{"formula": "CaBe2PAs", "sg": "I4mm, No. 107", "case": "constrained to the SrBe2PAs lattice", "xc": "TM", "theoretical band gap [eV]": 0.72}
{"formula": "TaCoAl", "sg": "Imma, No. 74", "xc": "HSE06", "theoretical band gap [eV]": 0.00}
{"formula": "YTi2N3", "sg": "P-3m1, No. 164", "xc": "PBEsol+DMFT", "theoretical band gap [eV]": 0.00}
{"formula": "Sc2Ti2BiSb", "sg": "I4mm, No. 107", "xc": "HSE06", "theoretical band gap [eV]": 0.00}
{"formula": "In3GaTeSeS2", "sg": "Pm, No. 6", "xc": "DSH", "theoretical band gap [eV]": 1.87}
{"formula": "Cu2ZnSiSeSTe2", "sg": "Cm, No. 8", "xc": "SCAN", "theoretical band gap [eV]": 0.43}
{"formula": "Fr5CuO2Po", "sg": "P4/mmm, No. 123", "case": "+1.5% strain applied along the [110] axis", "xc": "HSE06", "theoretical band gap [eV]": 1.30}
{"formula": "Ca4BiTe2Br", "sg": "I4/mmm, No. 139", "xc": "evGW0@PBEsol", "theoretical band gap [eV]": 2.28}